Computed values

## NbNF (space group Pmn21, No. 31)
GGA-PBEsol results
volume per atom: 12.6 Å³ per atom

## MoTe4Br, freestanding sheet
GGA-PBEsol results
calculated energy band gap: 0.96 eV

## W5Mo2N7 (space group P-6m2), at 4 GPa
GGA-PBEsol results
density of electronic states g(E) within roughly 0.4 eV on either side of the Fermi level: 0.513 states/eV per atom

## Al3Ni2 (space group R-3m, No. 166), (11-20) plane strained biaxially by +2%
SevenNet-l3i5 (machine-learned potential) results
volume per atom: 13.9 Å³ per atom